Computed values

DFT-HSE06 run on Pd8As2P (P-1), V_As^{0} defect, 33-atom host supercell, chemical potentials taken from the elemental phases (remark: doubtful: it includes the strain energy of another functional's geometry) finished: defect formation enthalpy ΔH_f = 2.30 eV
r²SCAN+D3(BJ) run on W2TaTi2N5 (P3m1), W_Ti^{0} defect (site 2 of 2), 40-atom host supercell, chemical potentials taken from the elemental phases finished: defect formation enthalpy ΔH_f = 1.81 eV
DFT-r2SCAN run on V4Co3CaO12 (Im-3), Co_V^{0} defect, 40-atom host supercell, chemical potentials taken from the elemental phases (remark: doubtful) finished: defect formation enthalpy ΔH_f = 3.46 eV
HSE06+D3(BJ) run on ZrTaS4 (P2/m), V_S^{0} defect (next to 1 Ta and 2 Zr), 24-atom host supercell, chemical potentials taken from the elemental phases (remark: doubtful: it includes the strain energy of another functional's geometry) finished: defect formation enthalpy ΔH_f = 3.76 eV
vdW-DF-cx run on SnGe11Si4 (P1), neutral Ge vacancy (site 7 of 11), 32-atom cell, from the pure elements (remark: doubtful: it includes the strain energy of another functional's geometry) finished: defect formation enthalpy ΔH_f = 2.29 eV
DFT-r2SCAN run on Al5CuHf (P4/mmm), V_Hf^{0} defect, 28-atom host supercell, chemical potentials taken from the elemental phases finished: defect formation enthalpy ΔH_f = 1.07 eV
DFT-HSE06 run on ordered PdGa0.25Al0.75 (R3), V_Pd^{0} defect (13-fold site), 32-atom host supercell, chemical potentials taken from the elemental phases (remark: doubtful: it includes the strain energy of another functional's geometry) finished: defect formation enthalpy ΔH_f = 2.55 eV
r²SCAN+D3(BJ)-ATM run on ZnTi3C2 MAX phase, V_Ti^{0} defect (6-fold site), 48-atom host supercell, chemical potentials taken from the elemental phases finished: defect formation enthalpy ΔH_f = 7.87 eV
DFT-r2SCAN run on ordered Hg0.5Zn0.5S0.5Te0.5 (P3m1), V_Zn^{0} defect (site 1 of 3), 36-atom host supercell, chemical potentials taken from the elemental phases finished: defect formation enthalpy ΔH_f = 2.59 eV
PET-OMat-S (machine-learned potential) run on GaAuZr4 (P4/mcc), Ga_i^{0} defect, 24-atom host supercell, chemical potentials taken from the elemental phases finished: defect formation enthalpy ΔH_f = 1.25 eV
DFT-PBEsol run on Co4HfY (F-43m), Hf_Y^{0} defect, 24-atom host supercell, chemical potentials taken from the elemental phases finished: defect formation enthalpy ΔH_f = -0.93 eV
optB88-vdW run on WTaS4 (P-6m2), V_S^{0} defect (next to 3 Ta), 24-atom host supercell, chemical potentials taken from the elemental phases finished: defect formation enthalpy ΔH_f = 3.40 eV
DFT-r2SCAN run on NbCoTe2 (P3m1), neutral Co-on-Nb antisite, 36-atom cell, from the pure elements (remark: doubtful: it includes the strain energy of another functional's geometry) finished: defect formation enthalpy ΔH_f = 2.01 eV
SOGGA run on CdPb2SeTe2 (P3m1), V_Te^{0} defect (next to 3 Cd and 3 Pb), 24-atom host supercell, chemical potentials taken from the elemental phases finished: defect formation enthalpy ΔH_f = 1.75 eV
r²SCAN-L run on lenaite (silver iron sulfide), S_Ag^{0} defect, 40-atom host supercell, chemical potentials taken from the elemental phases (remark: doubtful: it includes the strain energy of another functional's geometry) finished: defect formation enthalpy ΔH_f = 1.34 eV
r²SCAN+rVV10 run on Cu5Ni (Amm2), V_Cu^{0} defect (site 3 of 5), Ni-rich environment, 36 atoms per supercell finished: defect formation enthalpy ΔH_f = 1.22 eV
PET-OMat-S (machine-learned potential) run on Al3RhMg2 (P63/mmc), V_Mg^{0} defect, 36-atom host supercell, chemical potentials taken from the elemental phases finished: defect formation enthalpy ΔH_f = 1.42 eV
DFT-r2SCAN run on MnFe3N4 (I-42m), neutral Mn-on-Fe antisite (site 2 of 2), 32-atom cell, from the pure elements (remark: doubtful) finished: defect formation enthalpy ΔH_f = -1.41 eV
r²SCAN+rVV10 run on Cu4Ni3Co (Cmm2), V_Cu^{0} defect (site 3 of 3), 32-atom host supercell, chemical potentials taken from the elemental phases finished: defect formation enthalpy ΔH_f = 1.54 eV
PET-OMat-S (machine-learned potential) run on PtFe8Ti3 (P3m1), Ti_Fe^{0} defect (site 3 of 4), 36-atom host supercell, chemical potentials taken from the elemental phases finished: defect formation enthalpy ΔH_f = 0.24 eV
PET-OMat-S (machine-learned potential) run on BiIn2SbTe6, neutral Te vacancy (site 5 of 6) in a sheet, 20-atom cell, from the pure elements finished: defect formation enthalpy ΔH_f = 0.95 eV
BEEF-vdW run on Pt4La3Ge2 (C2/m), V_La^{0} defect (site 2 of 2), 27-atom host supercell, chemical potentials taken from the elemental phases (remark: doubtful: it includes the strain energy of another functional's geometry) finished: defect formation enthalpy ΔH_f = 3.79 eV
r²SCAN+SOC run on ZnCu6Pt (P4/mmm), V_Zn^{0} defect, 32-atom host supercell, chemical potentials taken from the elemental phases finished: defect formation enthalpy ΔH_f = 1.59 eV
DFT (LDA) run on TaCuRb2S4 (Fddd), Ta_Cu^{0} defect, 32-atom host supercell, chemical potentials taken from the elemental phases (remark: doubtful: it includes the strain energy of another functional's geometry) finished: defect formation enthalpy ΔH_f = 0.60 eV